Simulation summary

Hf₅S₈Se₂ (space group No. 156), neutral selenium vacancy defect (site 2 of 2), 45-site supercell | HLE17 (remark: doubtful: the moment doesn't fit the electron count, so bands are partly filled on this k-mesh) | M_tot per cell 1.781 μB | largest on-site spin moment 0.471 μB
rock-salt NbC, substitutional scandium impurity at the niobium site, substituted fraction x = 1/16 | AM05 (remark: doubtful: it includes the strain energy of another functional's geometry) | substitution energy -0.6 eV
monoclinic Sc₂O₃, substitutional gold impurity at the scandium site (site 2 of 3), substituted fraction x = 1/12 | DFT-HSE06 | substitution energy 9.9 eV
Hf₂NbCr₂N₅ (space group No. 160), substitutional oxygen impurity at the nitrogen site (next to 3 Hf and 3 Nb), substituted fraction x = 1/20 | DFT-PBEsol | density of states within about 0.4 eV of the Fermi energy 0.436 states/eV per atom | spin polarization P close to the Fermi level 18.56 % | M_tot per cell 17.99 μB | largest on-site spin moment 2.179 μB
Hf₄Ru₃Ir(100) (space group No. 139), film thickness 11.4 Å | optB88-vdW (remark: doubtful: it includes the strain energy of another functional's geometry) | surface formation energy 2.2 J m⁻²
Mg2La2Sb2N (space group I4/mmm), (001) surface, 8.0 Å film | DFT-HSE06 | electron work function 1.7 eV
Sr₂CdPAs(100) (space group No. 36), film thickness 8.7 Å | DFT-PBEsol | surface formation energy 0.9 J m⁻²
Ti₂W₂C₃ (space group No. 12) | DFT-PBEsol | density of states within about 0.2 eV of the Fermi energy 0.338 states/eV per atom | G_VRH 173.5 GPa | E_Hill 428.1 GPa | Poisson's ratio (Voigt–Reuss–Hill average) 0.234 | vL (polycrystal) 6.823 km s⁻¹ | polycrystalline transverse sound velocity 4.022 km s⁻¹
Ti₂Ru(100) (space group No. 139), film thickness 6.1 Å | r2SCAN+rVV10 | density of states within about 0.2 eV of the Fermi energy 1.152 states/eV per atom
Pd₆Ge₂S (space group No. 189), substitutional manganese impurity at the palladium site (4-fold site), x_Mn = 16.7% | PBEsol+DMFT | largest long-lived d-shell local moment in the paramagnetic state 2.254 μB | maximum short-time (τ = 0) d-shell moment 2.787 μB
TaMn (space group Pm-3m) | optPBE-vdW | calculated E_gap 0.0 eV
Ag12InAu3 (space group Fmm2) | DFT-r2SCAN | density 11.81 g/cc | mean nearest-neighbor separation 2.891 angstrom | a-axis length 9.579 angstrom | b 11.60 angstrom | c 10.13 angstrom | mean interatomic distance between indium and its 12 nearest neighbouring atoms 2.931 angstrom
Cd₂HgTe₃(100) (space group No. 31), film thickness 4.6 Å | DFT-r2SCAN | conduction band minimum below the vacuum level 3.4 eV
RuRh₂(001) (space group No. 139), film thickness 5.7 Å | r2SCAN+SOC | electron work function 4.7 eV
VMoN₂(112̄0) (space group No. 187), film thickness 4.2 Å | DFT-HSE06 (remark: doubtful: it includes the strain energy of another functional's geometry) | surface formation energy 3.0 J m⁻²
IrBiP (space group P21/c) | PET-OMat-S (machine-learned potential) | compression modulus 128 GPa
Hf2Si (space group I4/mcm), Sn substituting for Si, 1 in 8 | DFT-r2SCAN | density of states within about 0.4 eV of the Fermi energy 0.401 states/eV per atom
MgCu₂O₄ (space group No. 141), neutral hydrogen interstitial defect, 28-site supercell | DFT-HSE06 (remark: doubtful) | calculated widest band gap in the vicinity of the Fermi level 0.793 eV
ScTaAl₄ (space group No. 216) | OFR2 | density of states within about 0.4 eV of the Fermi energy 0.295 states/eV per atom
ScFe4P2 (space group P42/mnm), (100) surface, 10.2 Å film | DFT-PBEsol | electron work function 4.8 eV
MgCd₄Se₂Te₃(010) (space group No. 8), film thickness 6.7 Å | DFT-HSE06 | ionization potential 6.0 eV
YTlGeBr₆ (space group No. 149) | DFT-HSE06 | volume per atom 37 Å³/atom
AlB2P3 (space group Pmm2), neutral Al vacancy, 48-atom cell, from the pure elements | PET-OMAD-S (machine-learned potential) | ΔEf 1.9 eV
WMoS₂Se₂, substitutional antimony impurity at the selenium site (next to 2 Mo and 1 W) in a sheet, substituted fraction x = 1/12 | DFT-r2SCAN (remark: doubtful: the k-mesh, or the interpolation on it, may be too coarse) | mean dopant-site bond length (CN = 3) 2.768 angstrom